DFT results

Compound; Space group; Theory; Lowest q = 0 optical phonon frequency ν_opt (minus sign if imaginary) [1/cm]
AlNNiSc; P4/nmm; PBEsol; 127.1
As₂Ca₂Pt; C2/m; PET-OMat-S (machine-learned potential); 45.85
Au₂Sn₃; P6₃/mmc; PBEsol; 26.21
InGa2As2Sb; Cm; PBEsol; 53.04
Ir₃MgZr₂; P4/mmm; PET-OMat-S (machine-learned potential); 78.02
GaMnNiRh; F-43m; MACE-MPA-0 (machine-learned potential); 172.7
TaAu4; I4/mmm; PBEsol; 49.99
MgIrCoAl; F-43m; PBEsol; 175.6